crystal; symmetry; system; functional; remark; result
quartz (SiO2); P3_221, trigonal; N dopant on an O site next to a Li interstitial, total magnetic moment 1 μB for q = +1 and 0 μB for q = 0; DFT-HSE06; -; "mass-weighted displacement ΔQ between the charge states (+1/0) 1.87 amu^½ Å; largest displacement of an atom between the charge states (+1/0) 0.21 Å"
Ni3Al; Pm-3m, cubic; N interstitial, ground-state configuration, N adjacent to 6 Ni, N2 gas as the N reservoir; RPBE on rescaled r2SCAN geometries; "not checked against measurements; run without spin, though r2SCAN would give the crystal moments"; "solution energy (without zero-point energy) 0.17 eV; solution energy (with zero-point energy from r2SCAN) 0.21 eV"
transfer of one iodine atom from CH3CH2I* to the surface, leaving C2H5*, on Ir(111) initially covered with 1.9 Cp rings/nm²; -; periodic surface cell of 1.61 square nanometres; RPBE//rev-vdW-DF2; "the layer has a lower arrangement that the search missed; the clean surface's cell may differ in width; further bonds break past the saddle"; energy of the transition state less that on the clean surface, both relative to the gas 0.51 eV
bixbyite In2O3; Ia-3, cubic; Al dopant on an In site next to a Ga dopant on an In site, charge +1, spin 1/2, on the In site with 6 O at a mean 2.18 Å and the In site with 6 O at a mean 2.19 Å, about C1 symmetry, nucleus: Al with 6 O at 1.91 to 2.05 Å, part of the defect, 1.96 Å from the atom with the most spin; DFT-HSE06; -; "quadrupole coupling eQVzz/h of ²⁷Al 3.80 MHz; field-gradient asymmetry η 0.85; net spin on the atom (in its Voronoi cell) -0.009 electrons; net s spin on the atom (in its PAW sphere) -0.003 electrons; net p spin on the atom (in its PAW sphere) -0.004 electrons; net d spin on the atom (in its PAW sphere) -0.002 electrons"
SiC; F-43m; interstitial F at the Si core of the Lomer edge dislocation, Burgers vector 1/2⟨110⟩, line along ⟨110⟩, glide plane (001), core structure: 5/7 ring, one defect per 12.3 Å of line; DFT-r2SCAN; the crystal between the cell's cores is strongly sheared; "distance from F to its nearest atom (at the core, charge +1) 1.71 Å; Löwdin charge of F (at the core, charge +1) -0.38 e; distance of its best site from the core's centre (charge +1) 1.4 Å; excess Voronoi volume of its best site in the clean core (charge +1) 3.2 %"
Zn on Ga's site with added H near the interface of Si3N4 on the polar faces of GaN; -; 3.5 Å inside GaN from interface 1, Si3N4/GaN on the (0001) Ga face; DFT-HSE06; "one site in one model; shallow levels aren't counted; its depth differs with its charge"; stable charge across the gap of GaN 0.00 e
amorphous multicomponent oxide with In, Ga and Zn cations in a mole ratio of 5:1:6; -; "O atom (bonded to 2 In and 2 Zn; 2.55 Å from the defect) at an O vacancy with one H 2.1 Å away (charge -1; as H on metal; the missing O was bonded to 2 In and 2 Zn; the metals nearest to the vacant site are In at 1.4 Å, Zn at 2.2 Å, Zn at 2.6 Å, Zn at 2.7 Å and In at 2.7 Å)"; LAK on r2SCAN geometries; "such values missed their lab check; a learned potential made the glass; the structure isn't a minimum in HSE06; it may ionize in a larger cell; metals trap two of the electrons, and in HSE06 such forms are almost never as stable as charge +1"; quadrupole coupling C_Q of ¹⁷O 1.95 MHz
the reaction SiHCl3* → SiCl3* + H* on Si-terminated Mo3Si(110) precovered with 8.9 C per nm²; -; 1.35 nm² cell; rev-vdW-DF2; "this method missed its lab check on clean surfaces' barriers; the surface itself rearranges; may include a further rebuilding of the surface"; activation barrier from the adsorbed reactant 0.61 eV